compound & space group & case & measured & theory & remark & result \\
\hline
indium phosphide (InP) & - & -0.75% uniaxial strain parallel to [001] & unstrained InP (F-43m): band gap 1.35 eV (300 K) & GW (G0W0 from PBE) & - & theoretical band gap 1.27 eV \\
ordered Ga$_{0.5}$Al$_{0.5}$P & #160 & same cell size and shape as GaAlAs$_{2}$ & - & vdW-DF-cx & - & conduction-band effective mass 0.10 m_e \\
Al$_{2}$PN & #160 & - & - & GGA-PBEsol & doubtful & CTE ∥ c at 300 K 1.918 10⁻⁶/K \\
NaLi3F4 & Pm-3m & - & - & GGA-PBEsol & - & G$_{H}$ 44.86 GPa; E$_{VRH}$ 109.6 GPa; max. Γ phonon freq. (computed cell) 478.5 1/cm; mixing energy relative to LiF and NaF in the Fm-3m structure 72.72 meV/atom; Poisson's ratio (Hill) 0.221; longitudinal wave velocity of the polycrystalline aggregate 6.884 km/s \\
rhombohedral potassium niobate & - & P = 2 GPa & - & GW (G0W0 from PBE) & - & theoretical band gap 3.32 eV \\
LaOs$_{2}$Si$_{2}$ & #139 & - & - & GGA-PBEsol & - & bulk modulus B$_{0}$ 152 GPa \\
zinc-blende ZnSe & F-43m & - & shear modulus 29.1 GPa, Young's modulus 67 GPa (polycrystal, standard CVD), C11 85 GPa (cubic, single crystal, 298 K), C12 50.2 GPa (cubic, single crystal, 298 K), C44 40 GPa (zincblende, 298 K), Poisson's ratio 0.28 (zinc blende) & GGA-PBEsol & - & G$_{H}$ 28.48 GPa; E$_{VRH}$ 74.53 GPa; elastic stiffness c11 88.16 GPa; elastic stiffness c12 53.28 GPa; elastic stiffness c44 39.56 GPa; Poisson's ratio (Hill) 0.309 \\
GaAl3N4 & I-42m & -4.5% biaxial strain in the (100) plane, other dimensions held & - & GGA-PBE & doubtful & conduction-band effective mass 0.38 m_e \\
TaIr$_{2}$Al & #123 & - & - & r²SCAN & - & formation enthalpy -0.90 eV atom⁻¹ \\
hexagonal sodium phosphide & - & under biaxial strain of +2% in the (0001) plane & - & GGA-PBEsol & - & out-of-plane strain normal to (0001) -0.382 % \\
BaPbSe$_{2}$ & #123 & - & - & GGA-PBEsol & - & G$_{H}$ 22.73 GPa; E$_{VRH}$ 58.45 GPa; Poisson's ratio (Hill) 0.285; longitudinal wave velocity of the polycrystalline aggregate 3.405 km/s; polycrystalline shear wave velocity 1.866 km/s; Debye temperature from elastic constants 195.2 K \\
ordered Mg$_{0.5}$Zn$_{0.5}$O & #166 & -1.6% uniaxial strain parallel to [1-100] & - & PET-OMAD-S (machine-learned potential) & - & strain-induced change in total energy 1.943 meV/atom; applied uniaxial stress (σ > 0 for tension) -4.147 GPa \\